We ran r²SCAN on ErRu2P2 in I4/mmm and found that its formation energy is -1.13 eV per atom.
We ran r²SCAN on orthorhombic AlGe2Y2 in #71 and found that its spin polarisation of the current, negative for the minority spin is 0.0 %, its lowest plasma frequency of any direction is 3.21 eV, its highest plasma frequency of any direction is 5.57 eV, its resistivity times mean free path is 15.9 10⁻¹⁶ Ω m², its resistivity times mean free path, along the best axis is 10.7 10⁻¹⁶ Ω m² and its resistivity times mean free path, along the worst axis is 24.3 10⁻¹⁶ Ω m².